First-principles data

gas-phase dissociative electron attachment e⁻ + WF5(NHMe) → WF5 + NHMe⁻
functional: ωB97M-V//ωB97X-D3(BJ)
remark: not checked against measurements
thermochemical threshold energy at 0 K: 2.74 eV